First-principles data

Crystal & Symmetry & Method & Remark & ΔH_f [eV atom⁻¹] \\
\hline
monoclinic MgRuPb₂O₆ & C2/m & hybrid DFT (HSE06) & doubtful & -1.27 \\